| crystal | symmetry | system | functional | remark | result |
|---|---|---|---|---|---|
| monoclinic ZrO2 | P21/c | Ag on Zr's site, charge 0, spin 1/2, about C1 symmetry, nucleus: O with 3 Zr at 2.08 to 2.18 Å, 2.7 Å from the atom with the most spin | HSE06 | a lower, rearranged state exists | isotropic ¹⁷O hyperfine coupling a -4.12 MHz; axial ¹⁷O hyperfine coupling b (A∥ = a + 2b) -4.25 MHz; quadrupole coupling eQVzz/h of ¹⁷O 1.02 MHz; field-gradient asymmetry η 0.65; net spin on the atom (in its Voronoi cell) 0.022 electrons; net s spin on the atom (in its PAW sphere) 0.001 electrons |
| alpha-Al2O3 | R-3c | Hf on Al's site next to Zr on Al's site, in its lowest form at each charge | DD-r²SCAN | the supercell may bias an open shell's anisotropy; not checked against measurements | lowest principal value of the elastic dipole (positive if it expands the crystal) (charge +1, Fermi level at the valence band top) 34.4 eV; middle principal value of the elastic dipole (positive if it expands the crystal) (charge +1, Fermi level at the valence band top) 39.2 eV; highest principal value of the elastic dipole (positive if it expands the crystal) (charge +1, Fermi level at the valence band top) 39.2 eV |
| otherwise H-passivated (110) surface of Si | - | band of the bend of SiH bonded to Ge and two Si (2 modes per cell) beside the reacting site before the step GeH4(g) → GeH3* + H* (at two bonded surface atoms (bare Ge and bare Ge)), cell covering 1.3 square nanometres | r²SCAN+rVV10 | not checked against measurements | infrared intensity (per cell, field normal to the surface) 1.3 km/mol |
| bixbyite In₂O₃ | No. 206 | substitutional Zn on the In site complexed with a vacancy on the In sublattice, on In bonded to 6 O at 2.18 Å on average and In bonded to 6 O at 2.19 Å on average, magnetization 0 μB per cell at charge -2 and 1 μB per cell at charge -3, not the lowest-energy form at charge -2 | HSE06 | one charge is never the lowest (negative U); a lower electronic state was found; the pair isn't bound at some charges; one vibration describes it poorly; the host also self-traps holes; such barriers missed their lab check, and real ones can be far lower | classical capture barrier from the configuration-coordinate curves (hole capture at charge -3) 0.02 eV |
| amorphous oxide of Ga and Zn in the atomic ratio 1:2 | - | O atom (bonded to 3 Ga; 3.64 Å from the defect) at interstitial H (charge -1; as a hydroxyl; nearest metals Zn at 2.4 Å, Zn at 2.5 Å, Ga at 2.6 Å, Zn at 2.7 Å and Ga at 3.2 Å) | r2SCAN | not checked against measurements; a learned potential made the glass; the structure isn't a minimum in HSE06; metals trap two of the electrons, and in HSE06 such forms are almost never as stable as charge +1; includes a lasting rearrangement of the glass; without the cell's charged background, about 0.2 eV higher per unit of positive charge; with the core hole its sign may differ | initial-state O 1s binding-energy shift (relative to its element's mean in the defect-free film) 0.71 eV; initial-state O 1s binding-energy shift (relative to the same atom without the defect) -0.20 eV |
| amorphous In-Ga-Zn oxide (In:Ga:Zn = 2:1:3) | - | Zn atom (bonded to 4 O and 1 H; to 4 O without the defect; 2.18 Å from the defect) at an O vacancy with one H 2.6 Å away (charge -1; as H on metal; the missing O was bonded to 3 In and 1 Zn; the metals nearest to the vacant site are In at 1.8 Å, Zn at 2.3 Å, In at 2.3 Å, In at 2.6 Å and Zn at 2.8 Å) | LAK on r²SCAN geometries | such values missed their lab check; a learned potential made the glass; it may ionize in a larger cell; metals trap two of the electrons, and in HSE06 such forms are almost never as stable as charge +1 | quadrupole coupling C_Q of ⁶⁷Zn -14.7 MHz |
| amorphous In-Ga-Zn-O (In:Ga:Zn = 3:1:1) | - | Zn atom (with a share of the trapped electrons; neighbours O at 1.97, 2.00 and 2.04 Å; nearest metal In at 2.56 Å; 4.96 Å from the defect) at interstitial H (charge -1; as a hydroxyl; nearest metals Zn at 2.6 Å, In at 2.9 Å, In at 2.9 Å, Ga at 3.0 Å and In at 3.1 Å) | LAK on r²SCAN geometries | such values missed their lab check; a learned potential made the glass; it may ionize in a larger cell; metals trap two of the electrons, and in HSE06 such forms are almost never as stable as charge +1; the sign means little, as η is near 1 | quadrupole coupling C_Q of ⁶⁷Zn -10.5 MHz; field-gradient asymmetry η 0.94 |
| clean InP(110) | - | reaction Sb(CH3)3(g) → Sb(CH3)2* + CH3* (dissociative adsorption; Sb(CH3)2 goes to the P atom and CH3 to the In atom) at two bonded surface atoms (bare In and bare P), 1.47 nm² cell | HSE06-D3(BJ)//r²SCAN+rVV10 | not checked against measurements | adsorption energy before reaction (negative if bound) -1.36 eV; reaction energy (from the separated reactants to the product) -1.54 eV |